We ran HSE06 ΔSCF on r2SCAN+rVV10 geometries on a surface Ga atom (bonded to 5 O; 1.7 Å below the adsorbate-free surface's top heavy atom) beside the adsorbed product of the step Hf(NMe2)4 → Hf(NMe2)3* + NMe2* on bare β-Ga2O3(010) (coverage 0.73 per nm²) (remark: its lab check passed, but had no case like this; the surface is metastable, as it has a lower form; the product may have lower forms) and found that its ΔE$_{B}$(Ga 2p3/2) relative to the substrate line is 0.63 eV.